First-principles data

| Formula | Space group | Case | Method | Result | expt. |
|---|---|---|---|---|---|
| Ru<sub>2</sub>ZrHfSb<sub>2</sub> | #115 | - | r2SCAN | lattice parameter a 4.453 Å; lattice constant c 6.303 Å; mass per unit volume 9.506 g/cc; nearest-neighbor distance averaged over all atoms 2.725 Å | - |
| Co<sub>2</sub>CaB<sub>2</sub>O | #139 | - | PBEsol | lattice parameter a 3.460 Å; lattice constant c 10.14 Å; mass per unit volume 5.351 g/cc; nearest-neighbor distance averaged over all atoms 1.841 Å; average distance between O and its 2 nearest neighbours 1.534 Å | - |
| Zn<sub>3</sub>Mg<sub>3</sub>S<sub>2</sub>Te<sub>3</sub>Se | #8 | - | r2SCAN | lattice parameter a 18.24 Å; cell length b 4.207 Å; lattice constant c 8.484 Å; mass per unit volume 4.169 g/cc; nearest-neighbor distance averaged over all atoms 2.501 Å; β angle of the conventional unit cell 103.5 degrees | - |
| La<sub>6</sub>As<sub>2</sub>SbBi<sub>3</sub> | #12 | pressurized to 1.5 GPa | r2SCAN | lattice parameter a 19.85 Å; cell length b 4.542 Å; lattice constant c 9.124 Å; mass per unit volume 7.192 g/cc; nearest-neighbor distance averaged over all atoms 3.158 Å; smallest first-neighbour distance of lanthanum 3.104 Å | - |
| SnAu<sub>4</sub>Pd | #12 | +1.5% equibiaxial strain in (010) | r2SCAN | lattice parameter a 9.774 Å; cell length b 4.088 Å; lattice constant c 5.747 Å; mass per unit volume 15.60 g/cc; nearest-neighbor distance averaged over all atoms 2.838 Å; smallest first-neighbour distance of palladium 2.873 Å | - |
| InB<sub>3</sub>N<sub>4</sub> | #215 | +2% equibiaxial strain in (111) | r2SCAN | lattice parameter a 4.049 Å; mass per unit volume 5.090 g/cc; nearest-neighbor distance averaged over all atoms 1.685 Å; smallest first-neighbour distance of indium 1.981 Å; maximum distance from In to its first-shell neighbors 1.985 Å; (111) out-of-plane strain -1.282 % | - |
| rhombohedral lanthanum orthoferrite | - | - | r2SCAN | lattice parameter a 5.611 Å; lattice constant c 13.44 Å; mass per unit volume 6.600 g/cc; nearest-neighbor distance averaged over all atoms 2.088 Å; smallest first-neighbour distance of iron 2.011 Å; maximum distance from Fe to its first-shell neighbors 2.011 Å | LaFeO3 (orthorhombic, Pnma): density = 6.63 g/cm³ |
| sellaite (magnesium fluoride) | - | - | r2SCAN | lattice parameter a 4.605 Å; lattice constant c 3.035 Å; mass per unit volume 3.215 g/cc; nearest-neighbor distance averaged over all atoms 1.972 Å; minimum Mg–neighbor distance d<sub>min</sub> 1.972 Å | a = 4.64, c = 3.06 Å (rutile), density = 3.13 g/cm³ (293 K) |